- amorphous oxide of In and Zn in the atomic ratio 1:1, O atom (neighbours Zn at 1.94 Å (which has 3 O), Zn at 2.00 Å (4 O), In at 2.21 Å (6 O), In at 2.25 Å (6 O); 2.89 Å from the defect) at an O vacancy holding two H (charge 0; as two H on metals; the missing O was bonded to 3 In; nearest metals In at 1.9 Å, In at 2.3 Å, In at 2.4 Å, Zn at 3.2 Å and Zn at 3.3 Å): r2SCAN ΔSCF (remark: not checked against measurements; a learned potential made the glass; includes a lasting rearrangement of the glass) core-level O 1s binding-energy shift (relative to its element's mean in the defect-free film) -0.10 eV
- CH3CH2I* → CH3CHI* + H* on Ru(0001) already carrying 2.0 × 10¹⁴ CH2CHCHCH2/cm², 1.02 nm² surface supercell: harmonic transition-state theory on optB88-vdW//rev-vdW-DF2 (remark: the same calculation in rev-vdW-DF2 missed its lab check on clean surfaces' barriers; any barrier to entering the layer is left out; only an estimate, as no saddle converged; further bonds break past the saddle) log10 of the reaction probability per collision from the gas (300 °C, if the layer doesn't block it) -3.6
- the first transition state in the aqueous cleavage of the Ga-O bond of Ga(OH)2(H2O)-OSi(OH)3 (a cluster model of a silicate of Ga) by HF, 3 further explicit waters, etchant at 1 mol/L, a path on which the metal first binds the new group; at this point: Ga-F forms: ωB97M-V/SMD//B3LYP-D4 Ga-O Wiberg bond order (bond to the leaving group) 0.65, intrinsic atomic orbital charge on the central Ga 1.39 e, intrinsic atomic orbital charge on the leaving O -1.02 e, Ga-F Wiberg bond order (forming bond) 0.11
- amorphous In-Ga-Zn oxide (In:Ga:Zn = 10:1:1), O atom (neighbours In at 2.05 Å (which has 5 O), In at 2.09 Å (6 O), In at 2.10 Å (4 O); 2.18 Å from the defect) at an O vacancy (charge +2; the missing O was bonded to 4 In; nearest metals In at 2.2 Å, In at 2.4 Å, In at 2.7 Å, In at 2.8 Å and In at 3.5 Å), 1 eV broadening, energy scale calibrated to ZnO's measured peak: r2SCAN with a full core hole (remark: such values missed their lab check; a learned potential made the glass) onset of the O K-edge absorption (where the cross-section reaches 0.25 Mb) 530.81 eV, centroid of the O K-edge absorption (over 528 to 548 eV) 538.74 eV, peak energy of the O K-edge absorption (1st of 5 peaks) 531.9 eV, peak energy of the O K-edge absorption (2nd of 5 peaks) 536.5 eV, peak energy of the O K-edge absorption (3rd of 5 peaks) 538.8 eV, peak energy of the O K-edge absorption (4th of 5 peaks) 543.6 eV
- bixbyite In2O3 [Ia-3], Ir on In's site, on the In site with 6 O neighbours at a mean 2.18 Å, net spin 2 μB at charge +2 and 1 μB at charge +1: r2SCAN meta-GGA (remark: the host also self-traps holes; from an extrapolated curve; such barriers missed their lab check, and real ones can be far lower) classical capture barrier from the configuration-coordinate curves (hole capture at charge +1) 0.01 eV
- gas-phase dissociation Te(NHMe)(NEtMe) → Te(NHMe) + NEtMe: CCSD(T)//ωB97X-D3(BJ) (remark: not checked against measurements) bond dissociation energy at 0 K 1.89 eV
- orthorhombic (Pca2_1) ZrO2(001) ferroelectric capacitor with W(110) electrodes at zero bias, 8 cation planes thick, bcc W strained to fit the film, abrupt single-domain model, polarization counted from cubic fluorite, with 1/2 O removed and 1/2 N added for each outermost cation at its top interface, polarized toward the top interface, at the interface that the polarization points away from: r2SCAN+rVV10 (remark: not checked against measurements) areal density of contacts from the film's O to the electrode's W 17.5 per nm², shortest length of contacts from the film's O to the electrode's W 2.04 Å, mean length of contacts from the film's O to the electrode's W 2.16 Å, areal density of contacts from the film's Zr to the electrode's W 28.8 per nm², shortest length of contacts from the film's Zr to the electrode's W 2.97 Å, mean length of contacts from the film's Zr to the electrode's W 3.44 Å
- orthorhombic (Pca2_1) ZrO2(001) ferroelectric capacitor with Pt(111) electrodes at zero bias, film: 8 cation layers, single domain, electrodes: FCC Pt strained to film, interfaces: abrupt, polarization reference: cubic fluorite: PBEsol on r2SCAN+rVV10 geometries (remark: not checked against measurements; the electrode is strained by up to 5.3%; an electrode reconstructed) out-of-plane electric field in the film (negative if it opposes the polarization) 2.3 MV/cm